DFT results

When MoZr2HfO8 (space group Pmm2, orthorhombic) is calculated with PBEsol, the reciprocal of the direction-averaged inverse hole effective mass is 2.288 m_0.

When NbRuCa2O6 (space group I4/m, tetragonal) is calculated with r2SCAN (remark: doubtful: it includes the strain energy of another functional's geometry), the enthalpy of formation is -2.61 eV atom⁻¹.

When HfC2 (space group P6/mmm, hexagonal) (keeping the HfB2 lattice) is calculated with rSCAN, the D(E) averaged from about 0.2 eV below to about 0.2 eV above EF is 0.284 states/eV per atom and the average Fermi velocity is 8.526 10⁵ m/s.

We ran PBE on a free-standing 2D crystal of ScSbSTe2 (remark: doubtful) and found that its valence band maximum below the vacuum level is 5.61 eV.